DFT results

Formula, Space group, System, Functional, Calculated band gap [eV]
Mg3CdS4, P-43m, -, hybrid DFT (HSE06), 3.78
MoRuSi, I4mm, -, HISS, 0.00
CsScSeTe, R3m, -, hybrid DFT (HSE06), 1.80
HfZrS4, P2/m, -2% [010] uniaxial strain, HSE06+D3, 1.61